Computed values

Task: estimate the HSE06@PBE result for a (110)-oriented BeZnO2 surface (I-42d) (4.5 Å thin film).
Answer: E_vac − E_VBM 7.73 eV

Q: What does PBE give for a substitutional B impurity at the O site in hausmannite (manganese(II,III) oxide) (substitution level 1/16) (remark: not the ground state; doubtful: the moment doesn't fit the electron count, so bands are partly filled on this k-mesh)?
A: The calculated energy gap between occupied and unoccupied states is 0.000 eV.

Q: What does PET-OMat-S (machine-learned potential) give for the (11-20) surface of Cd3ZnS2Se2 (R3m) (10.3 Å film)?
A: The surface formation energy is 0.23 J m⁻².

Q: What does r²SCAN give for La2ScAlO6 (R-3) (remark: doubtful)?
A: The hole effective mass (harmonic mean over directions) is 1.051 m_0.

Q: What does PBE give for a substitutional Sb impurity at the Si site (next to 4 Hf, 2 Si and 3 Ti) in ordered Hf0.5Ti0.5Si (P2_1/m) (substitution level 1/16)?
A: The unit-cell edge length a is 5.179 Å, the b is 3.750 Å, the c-axis length is 6.780 Å, the average bond length at the dopant site (9 nearest neighbors) is 2.771 Å and the atomic volume change ΔΩ/Ω_0 is 2.166 %.

Q: What does PBEsol give for SeS3 (Im-3m) (remark: doubtful: the cell and its end members may not have kept one structure)?
A: The ΔH_mix from the Pm-3m end members Se and S is 7.119 meV/atom.

Q: What does PBEsol give for a substitutional F impurity at the O site (6-fold site) in A-lanthanum oxide (+1.5% (0001) epitaxial strain, dopant fraction 1/18)?
A: The unit-cell edge length a is 3.963 Å, the c-axis length is 5.930 Å, the average bond length at the dopant site (6 nearest neighbors) is 2.806 Å and the atomic volume change ΔΩ/Ω_0 is -0.180 %.

Q: What does LDA give for a sheet of 3R-MoSSe (R3m) (1 layer thick) (remark: doubtful)?
A: The E_vac − E_VBM is 5.52 eV.

Q: What does PBEsol give for a (010)-oriented Ta2NbCN2 surface (Amm2) (9.2 Å thin film)?
A: The E_vac − E_F is 4.35 eV.

Task: estimate the PBE result for a (110)-oriented ordered Mg0.75Zn0.25O surface (P4/mmm) (10.6 Å thin film) (remark: doubtful: it includes the strain energy of another functional's geometry).
Answer: surface formation energy 0.77 J m⁻²

Q: What does PBE give for the (001) surface of rock-salt YBi (Fm-3m) (9.4 Å film)?
A: The E_vac − E_F is 3.77 eV.

Q: What does WC give for a sheet of GeCrTe3 (R-3) (1 layer thick)?
A: The E_vac − E_VBM is 4.96 eV.